formula; case; method; remark; electron affinity [eV]
MoSSe; sheet; PBE+SOC; doubtful; 3.6
GaTe; sheet; PBE; -; 3.9
ordered In0.5Ga0.5Se; sheet; LDA; doubtful; 4.3
Cd2AsI; sheet; LDA; doubtful; 3.8
Bi2S3; sheet; PBEsol+D3(BJ); -; 5.3
HgBiSe2S; sheet; HSE06@PBE; -; 4.3
WMoS4; sheet; r2SCAN; -; 5.8
GeBi2Te4; sheet, -1% biaxial strain in its plane; PBE; doubtful; 4.8
CdI2; sheet; r2SCAN; -; 3.8
Sn2PtSSe5; sheet, +3% biaxial strain in its plane; r2SCAN; doubtful; 4.8
SbI3; sheet; LAK; -; 3.8
VTe2; sheet; r2SCAN; -; 4.9
TlGaS2; sheet, +1% biaxial strain in its plane; LDA; doubtful; 5.6
Zr2Sn2TeS3Se4; sheet; PBEsol; doubtful; 5.7
GaP; sheet; PBE+D3; -; 4.3
CrSBr; sheet, +1.2% uniaxial strain in its plane, at right angles to a shortest lattice vector; MS2; -; 5.1